Simulation summary

O adsorbed on monolayer Ir on Rh(111); the mean of r2SCAN and BEEF-vdW (remark: may be unconverged); work function shift at 1/4 ML coverage: 0.27 eV
oxygen on a monolayer of Co on Rh on Cu(111) at +2% strain; the mean of r2SCAN and BEEF-vdW (remark: may be unconverged); work function shift at 1/4 ML coverage: 0.53 eV